Computed values

Compound; Symmetry; Case; measured; Theory; Result
Ba2OTe; P4/nmm, no. 129; (001) surface plane; -; r2SCAN; valence band maximum below the vacuum level 4.1 eV
CaCoSi2; Cmcm, no. 63; (110) surface plane, NSP calculation; -; r2SCAN; workfunction 2.9 eV
cubic double perovskite strontium aluminum niobate; -; V_O defect; -; the study of a defect (r2SCAN, against HSE06's band edges); defect formation energy E_f (EF at midgap, most favorable chemical potentials) -0.94 eV
AgAlSeS; Cc, no. 9; -; -; GW (G₀W₀@HSE06); calculated E_gap 3.2 eV
Ti2MoCd; P4/mmm, no. 123; -; -; r2SCAN; "energy released on H2 uptake 1.44 eV per molecule; H2 uptake by weight in the first reaction step 0.99 %"
Zr2RhAu3; P4mm; (110) surface; -; r2SCAN; surface energy 1.4 J m⁻²
PdSe2 (palladium diselenide); C2/c, no. 15; -; -; r2SCAN; energy of the top of the occupied d states -1.37 eV
zinc-blende GeSi; F-43m; -; Si0.5Ge0.5 (alloy, amorphous): optical gap = 1.43 eV (film, hydrogenated a-Si,Ge:H, about 50 at.% Ge, magnetron sputtered, Tauc plot); HSE06; calculated E_gap 1.1 eV